DFT results

Q: What does PBEsol give for ZnCdTe2 (110) (I-42d, No. 122) (11.1 Å film)?
A: The EA is 3.71 eV.

Q: What does r2SCAN give for SnGe2S5O (P1, No. 1)?
A: The mixing energy relative to SnGe2O6 and SnGe2S6 in the C2 structure is 21.87 meV atom⁻¹.

Q: What does GFN1-xTB (tight binding) give for a S-on-N substitution (S_N) (site 2 of 3) in B2NP (Cm, No. 8) (1 in 6)?
A: The theoretical largest gap near E_F is 0.948 eV and the theoretical occupied-unoccupied gap is 0.000 eV.

Q: What does GLLB-SC give for SiGe (0001) (P6_3/mmc, No. 194) (12.8 Å film, hydrogen-capped)?
A: The theoretical minimum direct band gap is 1.590 eV.